First-principles data

Task: estimate the r2SCAN result for Cu₃Au₄Ga (Pmma).
Answer: L* value 84, a* coordinate in CIELAB color space 4, CIE 1976 b* coordinate 11 and C* value in CIELAB color space 12